Simulation summary

Hf-Sc-Ir compound HfSc3Ir2 in #42 by PBEsol → calculated VBM–CBM gap 0.00 eV